rhombohedral Sr3Sb2O8 (space group R-3m)
functional: mTASK
electron effective mass: 0.52 electron masses